1. Ru2CoCu in No. 187: GGA-PBEsol electronic DOS in a window of about ±0.2 eV centered on the Fermi energy 1.096 states/eV per atom, mean carrier speed at the Fermi energy 3.127 10⁵ m/s, degree of spin polarisation around EF 20.90 %, G_Hill 107.7 GPa, Young's modulus (Voigt–Reuss–Hill average) 284.0 GPa, elastic modulus C11 457.9 GPa
2. Sr2AgGa3Ge4 in No. 21: BEEF-vdW electronic DOS in a window of about ±0.4 eV centered on the Fermi energy 0.322 states/eV per atom